Calculations on CrTi5HfN7 (R3m) with PBEsol+DMFT yield a largest screened d-shell local moment in the paramagnetic phase of 1.808 μB and a max. instantaneous d moment of 2.373 μB. With PBEsol+DMFT, we obtain for FeCu7 (Fm-3m) (on the lattice of FeIr7) a largest screened d-shell local moment in the paramagnetic phase of 2.698 μB and a max. instantaneous d moment of 2.807 μB. Calculations on Fe5CoPt6 (Immm) with PBEsol+DMFT yield a largest screened d-shell local moment in the paramagnetic phase of 2.614 μB and a max. instantaneous d moment of 2.838 μB. Calculations on Ca2CoAlO6 (C2/m) with PBEsol+DMFT yield a largest screened d-shell local moment in the paramagnetic phase of 1.829 μB and a max. instantaneous d moment of 2.228 μB.